With RPBE//rev-vdW-DF2, we obtain for the reaction Ru(C2H5)Cp(CO)2* → Ru(CH3CH)Cp(CO)2* + H* on Ru(10-11) a forward activation barrier from the adsorbed reactant of 0.48 eV and an ETS relative to the gas-phase reactant of -0.21 eV.